crystal, symmetry, system, functional, remark, result
InGaZnO4 quenched into the amorphous state at 270 K ps⁻¹, -, "O atom (bonded to 2 In and 1 Ga; 3.88 Å from the defect) at interstitial H (charge -1; as a hydroxyl; nearest metals Ga at 2.4 Å, In at 2.5 Å, Zn at 2.6 Å, In at 2.7 Å and Zn at 2.7 Å)", r2SCAN, "such values missed their lab check; a learned potential made the glass; it may ionize in a larger cell; metals trap two of the electrons, and in HSE06 such forms are almost never as stable as charge +1; includes a lasting rearrangement of the glass", ¹⁷O quadrupolar coupling constant C_Q 5.38 MHz; electric-field-gradient (EFG) asymmetry η 0.67
gas-phase reaction Cd(OEt)2 → CdH(OEt) + MeCHO, -, -, transition-state theory on r2SCAN-D4//PBE0-D3(BJ), not checked against measurements, "log10 of the first-order rate coefficient at the high-pressure limit, in s⁻¹, at 200 °C -1.2; log10 of the first-order rate coefficient at the high-pressure limit, in s⁻¹, at 300 °C 1.3; log10 of the first-order rate coefficient at the high-pressure limit, in s⁻¹, at 400 °C 3.1"
oxygen vacancy near the a-SiO2/a-InGaZnO4 interface, -, "2.2 Å into the amorphous InGaZnO4 from interface 1, total charge 0, reaction: the O vacancy + H2 → 2 H on its cations", RPBE, one path at one site in one model; may include a change elsewhere in the stack; not checked against measurements, relative energy of the initial state (zero: separated neutral site and H2 gas molecule) 0.71 eV; apparent reaction barrier measured from the isolated neutral site and gaseous H2 1.38 eV; energy of the final state with respect to the neutral site plus free H2 0.77 eV
"fragmentation of surface-bound SiClN(C(CH3)(NCH(CH3)2))(CH(CH3)2) into the adsorbates N,N'-diisopropylacetamidinate and SiCl on the cobalt/silicon-terminated (100) face of CoSi", -, "iPr-amd: N,N'-diisopropylacetamidinate", optB88-vdW//rev-vdW-DF2, not checked against measurements, reaction energy at infinite separation of the adsorbed species -0.36 eV
amorphous In-Ga-Zn oxide (In:Ga:Zn = 4:2:3), -, "O atom (neighbours Ga at 1.93 Å (which has 3 O), Ga at 1.96 Å (4 O), Zn at 1.99 Å (4 O), In at 2.26 Å (5 O); 2.81 Å from the defect) at an O vacancy holding one H (charge +1; as H on metal; the missing O was bonded to 1 In, 1 Ga and 2 Zn; nearest metals Ga at 1.7 Å, Zn at 2.1 Å, In at 2.5 Å, Zn at 2.8 Å and Zn at 3.5 Å)", r2SCAN, such values missed their lab check; a learned potential made the glass, ¹⁷O quadrupolar coupling constant C_Q 4.18 MHz; electric-field-gradient (EFG) asymmetry η 0.66
gaseous SiH(OEt)3⁺, -, "doublet, cation of: triethoxysilane", ωB97X-D3(BJ), -, Si Hirshfeld charge 0.56 e; Hirshfeld charge of the monatomic H ligand on the Si center -0.04 e; least positive Hirshfeld charge on one ethoxo ligand 0.00 e; most positive Hirshfeld charge on one ethoxo ligand 0.47 e; Hirshfeld spin population on the Si atom 0.01; spin population (Hirshfeld) of the terminal hydrogen attached to the central silicon 0.00
cyclo[C(CH2CH3)(O)CHCHCHCHCH]_ad + O_ad → cyclo[C(CH2CH3)(O)CCHCHCHCH]_ad + OH_ad on the (321) surface of Mo, -, -, rev-vdW-DF2, -, "TS C···H distance (bond cleavage) 1.56 angstrom; H-O bond length in the transition state (forming bond) 1.18 angstrom; imaginary frequency of the transition state (magnitude, rigid slab) 1365 1/cm; Q_ads^TS (Bader, net) -2.34 e; ZPE difference between transition state and initial state -0.12 eV"
"O-deficient antipolar orthorhombic (Pbca) Hf0.5Zr0.5O2 with 1.56% of the O sites vacant, uncompensated", -, "fully relaxed, single Hf16Zr16O63 SQS", r2SCAN+rVV10, not checked against measurements, shortest cell edge in the pseudocubic setting 5.012 angstrom; intermediate-length cell edge in the pseudocubic setting 5.056 angstrom; longest pseudocubic lattice constant 5.240 angstrom
polar orthorhombic (Pca21) Hf0.5Zr0.5O2 with Al on 6.25% of the cation sites and compensating vacancies on 1.56% of the O sites, -, "(111) film at -1% biaxial strain, one quasi-random Hf15Zr15Al2O63 cell, single domain, axis 1 the long one and 3 along the polarization as counted from fluorite", LDA, not checked against measurements, "d33,f along the film normal -5.76 pm/V"
H-terminated Si(001)-2×1 (except at the reaction site), -, "reaction AlCl3(g) → AlCl2* + Cl* (dissociative adsorption) at the two atoms of one dimer (bare Si and bare Si), periodic cell with a 2.36 nm² cross section", r2SCAN+rVV10, -, ZPE contribution to the adsorption energy of the intact reactant 0.04 eV; zero-point correction to the reaction energy (from the separated reactants to the product) 0.04 eV
surface step cyclo[CH(SiH3)CHCHCHCH]* → (Cp)* + SiH3* on the Si-terminated C54-TiSi2(111) surface, -, -, optB88-vdW//rev-vdW-DF2, not checked against measurements; the surface itself rearranges, reaction energy at infinite separation of the adsorbed species -0.51 eV
gaseous InCl(NMe2)⁺, -, "in loosely held pieces, cation of: chloro(dimethylamido)indium", ωB97M-V//ωB97X-D3(BJ), -, ground-state spin multiplicity (2S + 1) 1
aqueous-phase [Sn(C3H2O4)(OH)2(H2O)2], -, "octahedral, singlet, ligand bound by 2 carboxyl O; ligand, in any protonation state: malonate", ωB97M-V/SMD//B3LYP-D4 with no outer waters, -, WBI(Sn–O_carboxyl) 0.46; Sn–OH Wiberg bond index (min) 0.64; largest Sn–O(hydroxo) Wiberg bond index 0.66; Wiberg bond index between tin and the aqua ligand 0.31
gas-phase EI fragmentation pathway SbF3 + e⁻ → SbF2 + F⁺ + 2e⁻, -, -, r2SCAN-D4//ωB97X-D3(BJ), not checked against measurements, reaction threshold energy from thermochemistry at 0 K 22.50 eV
clean Si(001)-2×1 terminated by a monolayer of Ge, -, "reaction SiH3CH3(g) → SiH2CH3* + H* (dissociative adsorption) at the two atoms of one dimer (bare Ge and bare Ge), 2.36 nm² slab cell", rev-vdW-DF2//r2SCAN+rVV10, r2SCAN+rVV10 missed its lab check on barriers, activation barrier from the adsorbed state 0.71 eV; saddle-point energy relative to the separated reactants 0.27 eV; activation energy for the back reaction 1.63 eV; overall kinetic barrier (largest cumulative energy climb between any state and a later one) 0.71 eV
"hydrogen-covered Ge0.875Sn0.125 (001) surface with 2×1 periodicity, apart from the reaction site, with in-plane lattice constrained to germanium (ε = −1.9%)", -, "reaction Cl* + H* → HCl(g) (recombinative desorption) at neighbouring atoms of two dimers in one row (Ge-Cl and Ge-H), 2.56 nm² slab cell", r2SCAN+rVV10, not checked against measurements; one random arrangement of the alloy, reaction energy to the separated products 2.16 eV; reaction energy with products still adsorbed 2.02 eV; energy required to desorb the gaseous product 0.15 eV
orthorhombic Pca2₁ ZrO2, -, "(001) film, +3% biaxial strain, single domain, axis 1 = long axis, axis 3 ∥ P (fluorite reference)", PBEsol, not checked against measurements, "d33,f along the film normal -7.90 pm/V"
"silanol-terminated SiO2 (α-cristobalite, (101) face) with 4.9 single ≡Si–OH sites per nm²", -, "surface O atom (bonded to Si, and to Si of the adsorbate; 0.1 Å above the adsorbate-free surface's top heavy atom) beside the adsorbed product of the step O-SiMe2(NMe2)* + N2O → O-SiMe(NMe2)(OMe)* + N2 (earlier: SiMe2(NMe2)2 binds at O-H and loses NMe2 as HNMe2), adsorption density 0.61 nm⁻²", HSE06 ΔSCF on r2SCAN+rVV10 geometries, "its lab check passed, but had no case like this; the product may have lower forms", O 1s core-electron binding energy (CEBE) from the adsorbate-free substrate's vacuum level on a scale anchored to one measured line 537.91 eV; O 1s binding energy shift relative to the substrate peak -0.04 eV
Ru, P6_3/mmc, "suspended (0001)-oriented film, 0.21 nm in thickness,, 1 monolayer", RPBE on rescaled r2SCAN geometries, this method missed its lab check on elements' work functions, work function 5.02 eV
reaction AgCl(NH3)(g) + e⁻ → AgCl⁻(g) + NH3⁺(g) + e⁻, -, -, r2SCAN-D4//ωB97X-D3(BJ), not checked against measurements, reaction threshold energy from thermochemistry at 0 K 9.63 eV
amorphous TiO2 film surface with an areal OH density of 4.1/nm², -, "reaction O-H* + MoCl5 → O-MoCl4* + HCl at a full inhibitor layer of butanethiol (bound by BuSH + OH* → C4H9S* + H2O; 2.7 per nm²), less one molecule per cell,, lateral cell area 1.46 nm², under 10 Pa of gas", transition-state theory on rev-vdW-DF2//r2SCAN+rVV10, "not checked against measurements; from a constrained structure, not a true saddle; one patch of a glass that a learned potential made; the true top may be higher; with estimated vibrations", log10(k/s⁻¹) from the adsorbed state at 400 °C 2.4
am-HfO2 with a surface OH concentration of 6.7 per nm², -, "O atom (in Cl4MoO; bonded to Mo) of reacted MoOCl4 (split into Cl3MoO (on O) and Cl (on Hf)), adsorption density 0.84 nm⁻²", PBEsol ΔSCF on r2SCAN+rVV10 geometries, "not checked against measurements; one small patch, and a learned potential made the glass; other products may be lower; less sure, as electrons probably drifted into a level that the hole pulls down", chemical shift ΔEb of the oxygen 1s binding energy relative to oxygen bonded to molybdenum in MoOCl4 vapour -3.00 eV
formation of the RhCl⁺/Br⁻ ion pair in electron collisions with free RhClBr molecules, -, -, ωB97M-V//ωB97X-D3(BJ), not checked against measurements, reaction threshold energy from thermochemistry at 0 K 8.24 eV
single gas-phase pair of neutral Kr and Lu atoms, -, "lowest state found, head-on (180° c.m. scattering), c.m. energies", scalar-relativistic LDA, not checked against measurements, internuclear separation at closest approach for E = 1000 eV 0.678 angstrom; internuclear separation at closest approach for E = 3000 eV 0.501 angstrom